{"compound": "ZB AsGa", "system": "As_i, charge 0, spin 1/2, about Cs symmetry, nucleus: As with 1 As at 2.38 Å and 3 Ga at 2.38 to 2.59 Å, part of the defect, 2.38 Å from the atom with the most spin", "method": "r²SCAN on HSE06 geometries", "CQ(⁷⁵As) [MHz]": -123, "N↑ − N↓ in the atom's Voronoi cell [electrons]": 0.229}